BiScSiO5 (1 0 1) [P21/c, no. 14] | DFT-r2SCAN | surface energy σ 0.85 J/m2
RbInO2 (0 1 0) [Pna21, no. 33] | DFT-r2SCAN | surface energy σ 0.93 J/m2
chalcopyrite InGaAs2 (2 1 1) | r²SCAN+rVV10 | surface energy σ 0.90 J/m2
CoOs3Si6 (1 1 0) [P-4c2, no. 116] | DFT-r2SCAN | surface energy σ 1.74 J/m2
ZrAg3 (1 0 1) [I4/mmm, no. 139] | DFT-r2SCAN | surface energy σ 1.38 J/m2
CsYCdSe3 (0 1 0) [Cmcm, no. 63], another termination | r²SCAN+rVV10 | surface energy σ 0.39 J/m2
BaLaAlHfO6 (3 1 1) [F-43m, no. 216] | DFT-r2SCAN | surface energy σ 1.36 J/m2
KBiTeO6 (2-1-12) [P312, no. 149] | DFT-r2SCAN | surface energy σ 0.79 J/m2
Zn5Ni24VO30 (2 0 -1) [C2/m, no. 12] | r²SCAN+U | surface energy σ 1.38 J/m2
Zr5Al2C3 (01-12) [R-3m, no. 166] | DFT-r2SCAN | surface energy σ 1.80 J/m2
SrCaBiTaO6 (0 0 1) [P21, no. 4] | DFT-r2SCAN | surface energy σ 0.96 J/m2
TiAl2 (0 1 5) [Immm, no. 71] | DFT-r2SCAN | surface energy σ 1.31 J/m2
ZnO2 [Pa-3], (211) surface | DFT-r2SCAN (remark: may be polar) | surface energy σ 1.17 J/m2
ZnAl2SnAs4 [I-42m], (103) surface | r²SCAN+rVV10 | surface energy σ 0.96 J/m2
TlNi2GeVO7 (0001) [R-3, no. 148] | r²SCAN+U | surface energy σ 0.07 J/m2
MgNi7Ti4O16 (11-26) [R-3m, no. 166] | DFT-r2SCAN | surface energy σ 1.71 J/m2
CuP15 (0 1 -1) [P-1, no. 2] | DFT-r2SCAN | surface energy σ 0.12 J/m2
HfGe2N4 (1 1 1) [P4122, no. 91] | DFT-r2SCAN | surface energy σ 1.52 J/m2
Zr2ON2 [C2/m], (401) surface | DFT-r2SCAN | surface energy σ 1.38 J/m2
Mg2HfSn2Se8 (0 0 1) [P21, no. 4] | r²SCAN+rVV10 | surface energy σ 0.30 J/m2
Ga4SnO7 (1 0 1) [Pmn21, no. 31] | DFT-r2SCAN (remark: may be polar) | surface energy σ 0.97 J/m2
trigonal SrGe2 (11-22) | DFT-r2SCAN | surface energy σ 0.62 J/m2
LaNi (0 1 0) [Cmcm, no. 63], without spin polarization | DFT-r2SCAN | surface energy σ 0.60 J/m2
Ca3CdO4 (1 0 0) [I4/mmm, no. 139] | DFT-r2SCAN | surface energy σ 0.77 J/m2